First-principles data

compound	case	method	Einstein wavenumber ν̃_E in the stiffest direction with the remaining atoms held fixed [cm^-1]	Einstein wavenumber along the intermediate principal axis (all other atoms fixed) [cm^-1]	Einstein wavenumber along the softest principal axis (all other atoms fixed) [cm^-1]
4H-silicon carbide	complex of substitutional S on the C site and the F interstitial (S_C–F_i), 4H polytype, charge 0, Cs symmetry, atom: the defect's F, with 3 Si, 1 S and 4 C as neighbours	DFT-r2SCAN	465	445	432